Computed values

crystal, symmetry, system, functional, result
w-BN, P63mc, (11-20) surface, DFT-r2SCAN, ionization energy 6.95 eV
RbHfReN4, #166, -, r2SCAN+rVV10, density 5.80 g/cm³; cohesive energy 5.73 eV/atom
BiRhSn11Ge3O32, #42, -, DFT-HSE06, computed band gap 1.30 eV
β-V2O5, -, -, r2SCAN+D4, shear modulus 44 GPa; Young's modulus 106 GPa